Computed values

Formula & Case & Functional & Remark & Electron affinity [eV] \\
\hline
In2SeS & sheet & LDA & doubtful & 4.89 \\